Calculations on Fe substituting for Ni (8-fold site) in Ni5Si3 [P63/mcm] (1 in 20) with r2SCAN yield an energy of substitution of 0.7 eV.

With GAM, we obtain for In3AlGa2As3Sb3 [No. 157] an atomic volume of 31 Å^3/atom.

Calculations on a neutral Sr-on-Mn antisite in Sr2MnTe2F2 [P-4m2] (28-atom cell) with PBEsol yield a cell spin magnetic moment of 5 μB and a maximum atom-resolved spin moment of 4.079 μB.

Calculations on CrCuMn2O4F4 [Immm] with HSE06 yield a net magnetization of 0.9 μB per atom.

Calculations on the (001) surface of LaCoBC [P4/nmm] (7.7 Å film) with HSE06 (remark: doubtful: it includes the strain energy of another functional's geometry) yield an E_surf of 0.4 J/m^2.

With r2SCAN, we obtain for Zr3Co2PdAl3 [No. 189] a unit-cell parameter a of 6.980 Å, a unit-cell edge length c of 3.475 Å, a mass density of 6.556 g/cm3, an average nearest-neighbor distance of 2.609 Å and a min. internuclear distance of 2.521 Å.

Calculations on CaTi2Ga4 [No. 139] with PBEsol yield a softest optical mode frequency at q = 0 (negative if unstable) of 113.0 cm⁻¹.

Calculations on a substitutional Sr impurity at the Ti site (Sr_Ti) in lithium niobate-type magnesium metatitanate (1 of 8 replaced) with HSE06 yield a calculated maximum gap around the Fermi energy of 2.309 eV, a calculated energy of the lowest unoccupied state relative to the highest occupied state of 1.899 eV, a cell spin magnetic moment of 2 μB and a maximum atom-resolved spin moment of 0.530 μB. Experiment gives undoped MgTiO3 (R-3) a band gap of 3.7 eV (298 K).

Calculations on a substitutional O impurity at the N site (O_N) in Hf5BN4 [No. 87] (1 of 12 replaced) with SevenNet-l3i5 (machine-learned potential) yield an energy of substitution of -1.2 eV.

Calculations on the (010) face of CaPd2Sn [No. 59] (10.2 Å thick) with r2SCAN+D3(BJ) yield a work function of 3.9 eV.

With LDA, we obtain for Sn4Ge4SeSTe6 [No. 6] an atomic volume of 27 Å^3/atom.

With HSE06, we obtain for the (11-20) face of Al5P2AsSb2 [No. 160] (6.1 Å thick) a calculated energy band gap of 0.6 eV.